Computed values

compound  space group  case  method  remark  S (300 K, doping 1e+18 cm⁻³) [μV K⁻¹]  S (300 K, doping 1e+19 cm⁻³) [μV K⁻¹]  S (300 K, doping 1e+20 cm⁻³) [μV K⁻¹]  S (300 K, doping 1e+21 cm⁻³) [μV K⁻¹]
Hf₂ZrNi₄Bi₂Sb₂  #121  holes  r2SCAN + spin-orbit coupling  The undoped crystal's own electrons and holes change the coefficient by 10 μV/K or more up to 10¹⁸ per cm³ at 600 K and up to 10¹⁹ at 900 K, and the second set's often at heavier doping and lower temperature too. Those values, of which some even have their sign reversed, hang on the gap, and on giving electrons and holes the same relaxation time. HSE06 gives these bands a gap of 0.61 eV  534  336  142  50